Simulation summary

crystal & symmetry & system & method & remark & result \\
\hline
CuInP2S6-type monolayer of AgLaP2Se6 & - & without the polar distortion, at its own equilibrium lattice & r2SCAN+rVV10 & not checked against measurements & E$_{rel}$ (reference: polar phase) 104.12 meV per 10-atom cell \\
RuTi & Pm-3m & Be migration by the vacancy mechanism, on Ru's site, paired with a vacancy of Ru & optB86b-vdW on r2SCAN geometries & the same calculation in r2SCAN missed its lab check; a structure wasn't relaxed in its final electronic state; an upper bound & diffusion activation energy at constant vacancy concentration 3.76 eV \\